{"formula": "HfTa2Si6", "sg": "C222", "xc": "LAK", "calculated band-gap energy [eV]": 0.00}
{"formula": "SbNbC2", "case": "isolated sheet", "xc": "HSEsol", "calculated band-gap energy [eV]": 1.19}